- TaNbC2 (R-3m): GGA-PBEsol N(E) within ~0.4 eV of E_F 0.340 states/eV per atom
- Mo(110) (Im-3m, No. 229), 6.6 Å film: PET-OMat-S (machine-learned potential) surface energy 2.8 J/m^2 [experimental value: Mo (Im-3m): mean surface energy 1.96 J/m² (solid-vapor, at the melting point)]
- wurtzite SZn(11-20), 7.6 Å film: HSE06@PBE computed electronic band gap 3.9 eV [experimental value: bulk SZn (2H, P63mc): band gap 3.91 eV (2 K, gap at Gamma)]
- Nb2Si3C5 (Imm2): GGA-PBEsol N(E) within ~0.4 eV of E_F 0.489 states/eV per atom